Computed values

DD-r2SCANH with spin-orbit coupling predicts that TaSe2I2 in P-1 has a calculated energy band gap of 1.75 eV.

r2SCAN+rVV10 gives Li3SrAlS4 in P21/m a calculated energy band gap of 3.69 eV.

HSE06 gives antifluorite lithium telluride in Fm$\bar{3}$m, #225 a calculated energy band gap of 3.20 eV.

HSE06 predicts that Cs$_2$BeO$_2$ in P2$_1$/c, #14 has a calculated energy band gap of 4.42 eV.

r2SCAN gives RbPbBiF$_6$ in Imm2, #44 a calculated energy band gap of 4.91 eV.

HSE06 gives Li$_2$PbMoO$_6$ in R3, #146 a calculated energy band gap of 2.58 eV.

HSE06 predicts that BaAuP in P6$_3$/mmc, #194 has a calculated energy band gap of 0.00 eV.

r2SCAN predicts that Be$_4$WO$_7$ in F$\bar{4}$3m, #216 has a calculated energy band gap of 3.01 eV.